First-principles data

non-crystalline HfO₂ with 6.7 surface OH groups per square nanometer, reaction MoCl5 → MoCl4* + Cl* at a full inhibitor layer of (dimethylamino)trimethylsilane (bound by SiMe3(NMe2) + H* → SiC3H9* + C2H7N; 2.5 per nm²), less one molecule per cell,, 10 Pa gas pressure, 1.19 nm² cell by transition-state theory on HSE06-D3(BJ)//r2SCAN+rVV10 (remark: not checked against measurements; its electronic state is in doubt; one patch of a glass that a learned potential made; with estimated vibrations) → log10(k/s⁻¹) from the adsorbed state at 400 °C -2.6
non-crystalline SiO₂ with 4.1 surface OH groups per square nanometer, reaction O-H* + Ru(acac)2(CO)2 → O-Ru(acac)(CO)2* + Hacac (Ru(acac)2(CO)2 = bis(acetylacetonato)dicarbonylruthenium) at a full inhibitor layer of acetic acid (bound by AcOH + OH* → C2H3O2* + H2O; 3.4 per nm²), 10 Pa gas pressure, 1.45 nm² cell by transition-state theory on rev-vdW-DF2//r2SCAN+rVV10 (remark: not checked against measurements; crowded by its periodic images; from a constrained structure, not a true saddle; one patch of a glass that a learned potential made; other bonds change too; the slab has a lower form; with estimated vibrations) → log10(k/s⁻¹) from the adsorbed state at 250 °C -10.4